First-principles data

Task: estimate the ωB97M-V//r2SCAN+rVV10 result for the reaction CH4(g) + H* → CH3* + H2(g) (exchange with a surface group; the two bonds swap partners) at a surface C atom at a step's edge on H-covered (0001) surface of the 4H polytype of SiC, with bilayer steps (slab model with a 2.62 nm² lateral cell) (remark: not checked against measurements).
Answer: adsorption energy before reaction (negative if bound) -0.17 eV and reaction energy (from the separated reactants to the separated products) 1.19 eV